According to DFT-PBE, a neutral Hf monovacancy (V_Hf) in HfPdSi [#62] (24-atom cell) has a mean outward relaxation of the nearest neighbours around the defect of -0.025 angstrom and a largest displacement of a host atom of 0.094 angstrom. At the DFT (r2SCAN) level, the (100) facet of Sr2MgWO6 [#87] (5.5 Å film) shows an ionization energy of 5.00 eV. According to SevenNet-l3i5 (machine-learned potential), neutral H at an interstitial site (H_i) in ordered Ga0.5In0.5N [#156] (36-atom cell, from the pure elements) has an E_form of 0.32 eV. At the DFT-PBEsol level, Sb substituting for Ge in GeSi3 [R-3] (1 in 8) (remark: doubtful: it includes the strain energy of another functional's geometry) shows a ΔE_sub of 0.50 eV.